DFT results

## MgNi$_2$F$_6$ (magnesium nickel fluoride) (P4$_2$/mnm)
a study of an altermagnet's splitting in HSE06 (with r2SCAN+U's k-mesh correction) results
remark: from a coarse k-mesh
HSE06-calculated average altermagnetic (AM) splitting of opposite-spin bands: 0.041 eV

## K$_2$Ni$_3$F$_8$ (potassium nickel fluoride) (C2/m)
a test of r2SCAN+U's magnetic order (no splitting calculated) results
remark: not an altermagnet
HSE06-calculated average altermagnetic (AM) splitting of opposite-spin bands: 0.000 eV

## Mn$_3$Ga$_2$O$_8$ (manganese gallium oxide) (C2/m)
a test of r2SCAN's magnetic order (no splitting calculated) results
remark: not an altermagnet
HSE06-calculated average altermagnetic (AM) splitting of opposite-spin bands: 0.000 eV

## Ba$_2$CeMnO$_5$ (barium cerium manganese oxide) (Cmc2$_1$)
a test of r2SCAN+U's magnetic order (no splitting calculated) results
remark: not an altermagnet
HSE06-calculated average altermagnetic (AM) splitting of opposite-spin bands: 0.000 eV